DFT results

At the ωB97M-V/SMD//B3LYP-D4 level, the Si(OSiH3)2(SiH3)-H cluster (model of silicon's native oxide) with its Si-H bond oxidized by H2O2 and HF in aqueous solution (3 further explicit waters, etchant at 1 mol/L, its parts already together, multistep oxidation) (remark: this method missed its lab check) shows a Gibbs energy of the reactant complex relative to the separated reactants (25 °C) of 33.9 kJ/mol, a Gibbs energy of the intermediate relative to the separated reactants (adduct, 25 °C) of 68.6 kJ/mol, a Gibbs energy of the second transition state relative to the separated reactants (H-O forms, Si-H breaks, O-O breaks and H transfer, 25 °C) of 130.0 kJ/mol and a Gibbs energy of the product complex relative to the separated reactants (25 °C) of -434.4 kJ/mol.
According to LC-ωPBE-D3(BJ)/SMD//B3LYP-D4, the aqueous oxidation of the Si-Ge bond of Si(OH)3-GeH3 (a cluster model of SiGe) by ClO⁻ (3 further explicit waters, etchant at 1 mol/L, one-step oxidation) (remark: this method missed its lab check) has a Gibbs energy of the reactant complex relative to the separated reactants (25 °C) of 13.7 kJ/mol, a Gibbs energy of the transition state relative to the separated reactants (Si-O forms, Ge-O forms, Si-Ge breaks and O-Cl breaks, 25 °C) of 44.8 kJ/mol and a Gibbs energy of the product complex relative to the separated reactants (25 °C) of -432.9 kJ/mol.